Computed values

the reaction Ir(EtCp)(CO)2* → Ir(CO)2* + (EtCp)* on Ir(111) precovered with 1.9 (EtCp) per nm² (1.61 nm² cell) was studied in rev-vdW-DF2 (remark: this method missed its lab check on clean surfaces' barriers; an adsorbate's ring lies on the surface, and has nearly left its metal; the barrier may be too high, as the path starts above the reactants' lowest state), where its activation barrier from the adsorbed reactant equals 0.73 eV.
Within optB88-vdW//rev-vdW-DF2, splitting of chemisorbed HBr into bromine and hydrogen adatoms on Mo(321) pre-covered by bromine at 7.2 atoms/nm² (1.11 nm² cell) (remark: the same calculation in rev-vdW-DF2 missed its lab check on clean surfaces' barriers; the saddle is mainly another motion than the bond's breaking) is found to have an activation barrier from the adsorbed reactant of 0.15 eV and a reverse activation barrier from the separately adsorbed products of 2.23 eV.
Al–F bond cleavage in adsorbed AlF on Rh(100), leaving Al* and F* was studied in optB88-vdW//rev-vdW-DF2 (remark: the same calculation in rev-vdW-DF2 missed its lab check), where its activation barrier from the adsorbed reactant equals 2.06 eV and its energy of the transition state relative to the gas-phase reactant equals -1.49 eV.
the reaction H₂* → 2 H* on Ru(101̄5) precovered with 2.4 Me-amd per nm² (1.69 nm² cell, Me-amd: N,N'-dimethylacetamidinate) was studied in rev-vdW-DF2 (remark: this method missed its lab check on clean surfaces' barriers; an adsorbed state may be short-lived; it may split as it lands), where its activation barrier from the adsorbed reactant equals 0.28 eV.